Computed values

Crystal, Symmetry, Method, Volume per atom [Å³ per atom]
IrCu2, P-3m1, r²SCAN-L, 12.9
Al6 Co1 Cu3, P3m1, EAM (force field), 15.8
Cd2 Hg3 S1 Te4, Cm, r2SCAN meta-GGA, 33.4
Bi3 Sb3 Te8, C2/m, MACE-MPA-0 (machine-learned potential), 35.3
Ge2 Ir1, Fm3̄m, GGA-PBEsol, 17.2
Cs2 Fe1 H4, I4/mmm, DFT-LDA, 21.4
LaY2PS2, P1, GGA-PBEsol, 22.4
Cu2Ga4P2SeS3, C2, PET-OMAD-S (machine-learned potential), 19.4